Calculated properties

When B2 TiCo in Pm-3m is calculated with r²SCAN, the work of adhesion at the interface with Cu(001) calculated with the r2SCAN functional is 3.32 J/m2, the r2SCAN interface energy with Cu(001) is 0.72 J/m2 and the ratio of work of adhesion to work of cohesion for the interface with Cu(001) (DFT-r2SCAN) is 0.951.
When β-Al0.25In0.25Ga1.5O3/β-AlIn0.5Ga0.5O3 on β-Ga2O3(−201) is calculated with a dielectric-dependent hybrid with spin–orbit coupling (remark: this method failed a lab check: barrier for holes), the ΔEv (β-Al0.25In0.25Ga1.5O3 relative to β-AlIn0.5Ga0.5O3) is -0.111 eV.